Q: What does r2SCAN give for the C(O)–C(O) pair in bixbyite In2O3 [Ia-3, cubic] (charge +4, C1 symmetry, local vibrational mode: the 2nd highest of 6 found about its light atoms) (remark: its lab check passed, but had no case like this; further local modes may be missing)?
A: The ¹²C→¹³C isotope shift of the harmonic frequency with both defect C atoms substituted is -33.6 1/cm.

Q: What does r2SCAN+rVV10 give for the reaction Zn(CH3)2* → Zn vacancy + Zn(CH3)2(g) at a top Zn atom (originally bonded to 4 Cl) on δ-ZnCl2(100) (1.82 nm² cell) (remark: not checked against measurements; a state may be metastable)?
A: The E_des of the etch product is 1.28 eV.

Q: What does r2SCAN + Boltzmann transport with a constant relaxation time give for Pd5As [C2/m] (r2SCAN structure, axes a < b < c) (remark: this method missed its lab check on Hall coefficients for a constant mean free path)?
A: The ordinary ⟨RH⟩ (295 K, B → 0, orientation average) is -0.794 ×10⁻¹⁰ m³/C.

Q: What does r2SCAN give for La3Al [Pm-3m, cubic] (r2SCAN-relaxed structure) (remark: the lattice has imaginary phonons at 295 K in one or more functionals)?
A: The Sharvin conductance per unit area through the (001) plane is 0.629 ×10¹⁵ S/m², the Sharvin conductance per unit area through the (110) plane is 0.650 ×10¹⁵ S/m² and the Sharvin conductance per unit area through the (111) plane is 0.663 ×10¹⁵ S/m².

Q: What does r2SCAN+rVV10 give for polar orthorhombic (Pca21) Hf0.5Zr0.5O2 with La on 6.25% of the cation sites and compensating vacancies on 1.56% of the O sites ((111) film at -1% biaxial strain, one quasi-random Hf15Zr15La2O63 cell, single domain, axis 1 the long one and 3 along the polarization as counted from fluorite) (remark: not checked against measurements)?
A: The elastic constant C44 is 89 GPa, the elastic constant C55 is 84 GPa and the elastic constant C66 is 117 GPa.

Q: What does HSE06 give for barium-doped HfO2 in the polar Pca2_1 phase, Ba on 6.25% of cation sites with compensating V_O on 3.12% of O sites (cell and ions relaxed to zero stress, single Hf30Ba2O62 SQS cell) (remark: not checked against measurements)?
A: The average ion-clamped dielectric constant ε∞ is 4.37.

Task: estimate the r2SCAN+rVV10 result for perovskite-phase SrTiO3 with Ba occupying 4 of the Sr sites in 8 formula units (one quasi-random cell, (110) film at +2% biaxial strain, space group Cc) (remark: not checked against measurements; for one orientation of the dopants).
Answer: oxygen character of the valence-band-edge states 0.99, fractional contribution of titanium to the conduction band edge 0.90 and fractional contribution of oxygen to the conduction band edge 0.08

Q: What does RPBE ΔSCF on r2SCAN+rVV10 geometries give for a C atom (bonded to 3 H and C) of intact adsorbed acetylacetone (enol) on Ru(0001) (clean surface) (adsorbed at a surface density of 0.99 × 10¹⁴ per cm²) (remark: its lab check passed, but had no case like this)?
A: The binding energy Eb of the carbon 1s level with respect to the Fermi energy after calibration to one experimental line is 284.78 eV.

Task: estimate the ωB97X-D3(BJ) result for gaseous WO(OMe)⁻ (triplet, anion of: methoxooxotungsten) (remark: a ground state's spin is unsure).
Answer: minimum center–ligand bond length r(W–O) 1.734 Å, maximum centre-to-ligand W–O distance 1.935 Å and oxygen–tungsten–oxygen angle 159 degrees

Q: What does r2SCAN + a Boltzmann size-effect model give for V3B2 [P4/mbm, tetragonal] ((001) single crystal, transport along [100], fully diffuse surface scattering (p = 0)) (remark: not checked against measurements; its bulk resistivity comes from a calculation that missed its lab check)?
A: The electrical resistivity at T = 295 K for a square cross-section interconnect line with 5 nm width is 57.3 μΩ cm, the electrical resistivity at T = 295 K for a square cross-section interconnect line with 10 nm width is 34.3 μΩ cm and the electrical resistivity at T = 295 K for a square cross-section interconnect line with 20 nm width is 22.6 μΩ cm.

Q: What does transition-state theory on optB88-vdW//r2SCAN+rVV10 give for tetrakis(dimethylamido)hafnium adsorbed on a full inhibitor layer of aniline (bound by aniline + OH* → C6H6N* + H2O; 4.3 per nm²), less one molecule per cell, on amorphous InGaZnO4 surface with an OH density of 6.9 nm⁻² (slab cell with a surface area of 1.16 nm²) (remark: not checked against measurements; one patch of a glass that a learned potential made; the slab has a lower form; with estimated vibrations)?
A: The Arrhenius desorption activation energy of the intact molecule at 250 °C is 1.06 eV, the common logarithm of k_des in s⁻¹ for the molecularly adsorbed species leaving intact at 150 °C is 6.5, the common logarithm of k_des in s⁻¹ for the molecularly adsorbed species leaving intact at 250 °C is 8.9 and the common logarithm of k_des in s⁻¹ for the molecularly adsorbed species leaving intact at 350 °C is 10.5.

Task: estimate the r2SCAN result for F_O in amorphous Ga-Zn oxide (Ga:Zn = 1:5) (replacing O that was bonded to Zn at 1.96, 2.00, 2.02 and 2.03 Å, Fermi energy at the conduction band edge, with respect to ½F2 and ½O2) (remark: a learned potential made the glass; not checked against measurements; one site in one model).
Answer: E_f (q = +1) -0.70 eV

Q: What does LAK on r2SCAN geometries give for a Zn atom (bonded to 4 O at 1.92 to 2.02 Å) in amorphous In-Ga-Zn-O (In:Ga:Zn = 1:3:6) (quenched, defect-free, sample ID 2) (remark: such values missed their lab check; a learned potential made the glass; the sign means little, as η is near 1)?
A: The nuclear quadrupole coupling constant C_Q of ⁶⁷Zn is -17.0 MHz.

Q: What does r2SCAN-D4/SMD//B3LYP-D4 give for the aqueous cleavage of the Ge-Cl bond of Ge(OH)3-Cl by H3PO4 (3 further explicit waters, etchant at 1 mol/L, associative path) (remark: this method missed its lab check)?
A: The relative Gibbs energy of the post-reaction complex (25 °C, separated reactants as zero) is 4.2 kJ mol⁻¹.

Q: What does PBEsol on rescaled r2SCAN geometries give for Cl migration by the interstitial mechanism in TaN [P-62m] (at rest Cl takes a site of N and pushes that atom out) (remark: not checked against measurements; the small cell strains the interstitial, raising its energy; the small cell strains the saddle, raising its energy; a lower path may have been missed)?
A: The 3D migration energy barrier Em without zero-point correction is 4.01 eV and the migration energy Em for three-dimensional diffusion including r2SCAN ZPE is 4.02 eV.

Q: What does HSE06 give for V_O near the interfaces of a HfO2/SiO2 bilayer on Si(110) (in amorphous HfO2, 0.9 Å from the first SiO2/HfO2 interface (interface 2), site coordinated by 3 Hf) (remark: one site in one model)?
A: The net magnetic moment (spin only) in charge state +1 is 1 μB, the d(Hf–Hf), shortest across the vacancy in the +1 charge state is 3.43 Å and the largest Hirshfeld atomic magnetic moment, on Hf, in charge state +1 is 0.34 μB.

Task: estimate the RPBE result for a near-interface Si dangling bond with two C and one N back-bonds at nitrided SiO2 on 4H-SiC(11-20) (0.6 Å into the 4H-SiC from interface 1, total charge 0, reaction: Si-H + H2O → Si-OH + H2) (remark: one path at one site in one model; not checked against measurements).
Answer: forward energy barrier 0.92 eV, reverse barrier 1.38 eV and reaction energy, ΔE -0.46 eV

Q: What does rev-vdW-DF2 give for SiCl3F(ads) → SiCl2F(ads) + Cl(ads) on Si-terminated Mo3Si(110) (remark: DFT didn't follow the whole path)?
A: The breaking Si-Cl bond distance at the TS is 2.11 Å, the imaginary frequency of the transition state (magnitude, rigid slab) is 97 1/cm, the q_ads(TS), net Bader charge is -0.21 e and the ZPVE correction to the forward barrier height is -0.02 eV.

Task: estimate the rev-vdW-DF2 result for Si3H8 adsorbed on Co/Si-terminated CoSi(100) (remark: an adsorbate has partly split; some starts fell apart, so it may be short-lived).
Answer: d(Si_ads–Co_surf), shortest 2.26 Å, d(H_ads–Co_surf), shortest 1.52 Å, shortest adsorbate-surface Si-Si bond length 2.41 Å, longest Si-H bond length in the adsorbate 1.88 Å and r_max(Si–Si), adsorbate-internal bonds 2.77 Å

Task: estimate the transition-state theory on optB88-vdW//r2SCAN+rVV10 result for trichloro(propyl)silane adsorbed on bare W(110) slab (1.13 nm² surface unit cell, gas-phase pressure of 10 Pa) (remark: not checked against measurements).
Answer: common logarithm of the fraction of sites occupied by the intact molecule at equilibrium at 250 °C, disregarding reactions -5.5

Task: estimate the r2SCAN result for the NiAl grain boundary (CsCl prototype, asymmetric tilt, rotation axis [110], rotation angle 78.6°, GB planes (0 0 1)/(-7 7 2)).
Answer: largest interstitial site radius, center to nearest nucleus 2.13 Å

Task: estimate the optB88-vdW//r2SCAN+rVV10 result for the reaction HfCp2Cl2 → C10H9Cl2Hf* + H* (by C-H scission; HfCp2Cl2 = dichlorobis(cyclopentadienyl)hafnium) on bare Mo(110) slab (slab cell with a surface area of 1.12 nm²) (remark: r2SCAN+rVV10 missed its lab check on barriers; from a constrained structure, not a true saddle).
Answer: transition-state energy relative to the separated reactants -2.05 eV

Task: estimate the scalar-relativistic ωB97M-V result for the K + Ba system (two neutral atoms in free space) (lowest electronic state found, classical scattering, repulsive part of the potential, vs. center-of-mass energy) (remark: not checked against measurements).
Answer: MTCS at 100 eV 5.23 Å², MTCS at 300 eV 3.01 Å², MTCS at 1000 eV 1.47 Å² and MTCS at 3000 eV 0.723 Å²

Q: What does rev-vdW-DF2 give for substitutional I on one Si site 1.4 Å below the Si-terminated NiSi2(111) surface (remark: metastable, as the impurity lies over 1 eV lower away from the site)?
A: The I height above the topmost atoms of the clean surface is -1.21 Å, the I displacement from the ideal lattice site is 0.23 Å, the r(I–nearest Ni) is 2.44 Å, the r(I–nearest Si) is 2.89 Å, the partial charge on I from Bader analysis is -0.04 e and the maximum displacement of the host atoms is 0.41 Å.

Task: estimate the PBE0-D3(BJ)//ωB97X-D3(BJ) result for the gas-phase dissociation MoCpH(CO)2 → MoH(CO)2 + Cp (remark: not checked against measurements; a ground state's spin is unsure).
Answer: energy required to break the bond at T = 0 K 4.24 eV

Q: What does PBEsol give for cubic Laves phase Al2Lu (remark: not checked against measurements)?
A: The Sharvin conductance per unit area through the (001) plane is 0.525 ×10¹⁵ S/m², the Sharvin conductance per unit area through the (110) plane is 0.542 ×10¹⁵ S/m², the Sharvin conductance per unit area through the (111) plane is 0.550 ×10¹⁵ S/m² and the orientation-averaged ballistic conductance per unit area is 0.539 ×10¹⁵ S/m².

Q: What does r2SCAN+rVV10 give for the reaction Si-H + H2 → Si-H + H2 of one molecule with one Si-H bond in hydrogenated amorphous silicon nitride (SiN:H) with 20% H (modelled as Si44N62H26) (at one 1.45 Å bond picked as typical, with the attacked Si bonded to 1 H and 3 N, and the leaving H to 1 Si, at the transition state) (remark: the glass is a bond-switching model; a higher saddle may lie on the way)?
A: The imaginary wavenumber ν̃‡ with the spectator glass atoms fixed is 547 1/cm, the distance between the attacked Si and the leaving H is 1.69 Å, the r(Si_attacked–H_mol) for the molecule's attacking atom is 1.54 Å, the d(H_attacking–H_transferred) is 1.89 Å and the distance of the transferred hydrogen atom from the leaving hydrogen atom is 0.90 Å.

Task: estimate the B3LYP-D4/C-PCM result for the second transition state in the aqueous cleavage of the Si-H bond of Si(OH)3-H by HF (3 further explicit waters, etchant at 1 mol/L, associative path; at this point: Si-H breaks and H transfer).
Answer: length of the Si–H bond to the leaving group 1.720 Å and imaginary frequency magnitude 744 1/cm

Task: estimate the r2SCAN result for the bound H–vacancy pair, with the vacancy on the Al site, in PtAl2 [Fm-3m, cubic] (H coordinated by 1 Pt and 1 Al).
Answer: q_Bader(H) -0.27 e and H Bader volume 6.3 Å^3

Task: estimate the RPBE on rescaled rev-vdW-DF2 geometries result for F in place of one Ti atom 2.8 Å below the Si/Ti-terminated C54-TiSi2(131) surface (axes a < b < c, F relaxes off the site) (remark: the same calculation in rev-vdW-DF2 missed its lab check on pure metals; a host atom moved far off its site; reference state: a host atom moved far off its site).
Answer: solute segregation energy (zero at the corresponding site 4.6 Å deep, negative where this site is more stable) -0.25 eV

Q: What does r2SCAN ΔSCF on r2SCAN+rVV10 geometries give for a surface Ru atom (bonded to H, 6 Al and 4 Ru; level with the adsorbate-free surface's top heavy atom; one of 2 alike) beside reacted SiH2Cl2 (split into ClSi (on Ru), 2 × H (on Ru) and Cl (on Al and Ru)) on clean RuAl(110) slab (adsorbed at a surface density of 1.00 × 10¹⁴ per cm²) (remark: its lab check passed, but had no case like this; its calibration, in a metal, may not carry over; other products may be lower)?
A: The binding energy Eb of the ruthenium 3d5/2 level with respect to the Fermi energy after calibration to one experimental line is 278.62 eV.

Task: estimate the RPBE + dilute-defect thermodynamics result for PdAl [P213] (0.2 at.% excess Pd) (remark: the same calculation in r2SCAN missed its lab check on diffusion in compounds).
Answer: apparent activation energy for interstitial-mediated diffusion at 300 °C, Pd interstitial, formation plus migration 3.00 eV